[r2SCAN] Zn2SnGeN4 (Pmn21): mean onsite force constant of the zinc atoms = 160 N/m, mean onsite force constant of the tin atoms = 361 N/m, mean onsite force constant of the germanium atoms = 427 N/m, mean onsite force constant of the nitrogen atoms = 277 N/m
[r2SCAN] cubic ordered Ge0.125Si0.875 (P-43m, #215): mean polar LO phonon energy = 30 meV
[HSE06 with spin–orbit coupling] orthorhombic Ba5As2O2 (Ima2, #46), mobile electrons: peak τ-scaled power factor σS²/τ at 300 K = 4.1 ×10¹⁰ W/(m K² s), peak τ-scaled power factor σS²/τ at 600 K = 12 ×10¹⁰ W/(m K² s), peak τ-scaled power factor σS²/τ at 900 K = 20 ×10¹⁰ W/(m K² s)
[HSE06 with spin–orbit coupling] monoclinic CsTh2(PO4)3 (C2/c, #15), mobile electrons (remark: The electrons are so heavy that they may hop rather than move in bands, which the calculation assumes): Seebeck coefficient at 600 K and a carrier concentration of 1e+18 cm⁻³ = -828 μV K⁻¹, Seebeck coefficient at 600 K and a carrier concentration of 1e+19 cm⁻³ = -629 μV K⁻¹, Seebeck coefficient at 600 K and a carrier concentration of 1e+20 cm⁻³ = -430 μV K⁻¹, Seebeck coefficient at 600 K and a carrier concentration of 1e+21 cm⁻³ = -229 μV K⁻¹
[r2SCAN] tetragonal HfCuSi2 (P4/nmm, #129): superconducting gap Δ = 0.037 meV, London magnetic penetration depth = 51 nm, ξ = 2500 nm, renormalized Sommerfeld coefficient γ0(1 + λep) = 4.3 mJ/(K² mol of formula units), Fermi-level density of states g(EF) summed over spin = 0.33 per eV per atom, intraband plasma frequency Ωp = 4.5 eV
[r2SCAN] Ti3TaN4 (Pm-3m): Raman efficiency dS/dΩ of the most intense line = 0 ×10⁻⁹ per cm per sr, summed Raman efficiency ΣS_i (all peaks) = 0 ×10⁻⁹ per cm per sr
[r2SCAN] monoclinic TiNb5C4 (C2/m, #12): ħω_ph at 50% of cumulative ρ(77 K) = 19 meV
[r2SCAN] Cu2CdSiSe2S2 (C2): NLO coefficient d_powder = 12.8 pm/V, maximum second-order NLO coefficient d for co-polarized fundamental and SH waves = 21.1 pm/V, Miller's rule coefficient Δ = 0.046 pm/V
[r²SCAN with spin–orbit coupling] rhombohedral Bi3InS6 (R3m, #160), p-type carriers (remark: The undoped crystal's own electrons and holes change the coefficient by 10 μV/K or more up to 10¹⁸ per cm³ at 600 K and up to 10¹⁹ at 900 K, and the second set's often at heavier doping and lower temperature too. Those values, of which some even have their sign reversed, hang on the gap, and on giving electrons and holes the same relaxation time. r2SCAN usually makes a gap too narrow. HSE06 gives these bands a gap of 0.81 eV): Seebeck coefficient at 600 K and a carrier concentration of 1e+18 cm⁻³ = 507 μV K⁻¹, Seebeck coefficient at 600 K and a carrier concentration of 1e+19 cm⁻³ = 379 μV K⁻¹, Seebeck coefficient at 600 K and a carrier concentration of 1e+20 cm⁻³ = 199 μV K⁻¹, Seebeck coefficient at 600 K and a carrier concentration of 1e+21 cm⁻³ = 114 μV K⁻¹
[r²SCAN+U+rVV10] Rb4MnBr6 (R-3c): Rb phonon band center = 73 cm-1, Mn phonon band center = 134 cm-1, Br phonon band center = 88 cm-1
[HSE06 with spin–orbit coupling] monoclinic RbSbO2 (C2/c, #15), p-type carriers: peak τ-scaled power factor σS²/τ at 300 K = 20 ×10¹⁰ W/(m K² s), peak τ-scaled power factor σS²/τ at 600 K = 31 ×10¹⁰ W/(m K² s), peak τ-scaled power factor σS²/τ at 900 K = 38 ×10¹⁰ W/(m K² s)
[r²SCAN with spin–orbit coupling] monoclinic CaSc2Te4 (P2/m, #10) (remark: The undoped crystal's own electrons and holes change the coefficient by 10 μV/K or more up to 10¹⁸ per cm³ at 300 K, up to 10¹⁹ at 600 K and up to 10²⁰ at 900 K, and the second set's often at heavier doping and lower temperature too. Those values hang on the gap, and on giving electrons and holes the same relaxation time. r2SCAN usually makes a gap too narrow. HSE06 gives these bands a gap of 0.54 eV): intrinsic thermopower along the most conductive direction at 300 K = 19 μV K⁻¹, intrinsic thermopower along the most conductive direction at 600 K = -17 μV K⁻¹, intrinsic thermopower along the most conductive direction at 900 K = -25 μV K⁻¹, intrinsic S at T = 300 K along the principal axis with the second-largest σ = 177 μV K⁻¹, intrinsic S at T = 600 K along the principal axis with the second-largest σ = 100 μV K⁻¹, intrinsic S at T = 900 K along the principal axis with the second-largest σ = 70 μV K⁻¹